an O vacancy near the interface of SiO2 on 4H-SiC(1-100), 1.3 Å into the amorphous SiO2 from interface 1, at a site bonded to 2 Si by HSE06 (remark: one site in one model; one charge is only metastable; its rebonding leaves an atom further out short of a bond; not converged with the cell's size; this method missed its lab check) => thermodynamic transition level ε(+2/0) relative to the 4H-SiC valence band maximum -0.22 eV, +2/0 transition level below the CBM of 4H-SiC 3.36 eV, Fermi level above the amorphous SiO$_2$ VBM at which charge states +2 and 0 have equal formation energy 1.96 eV, E$_{CBM}$(a-SiO$_2$) − ε(+2/0) 5.51 eV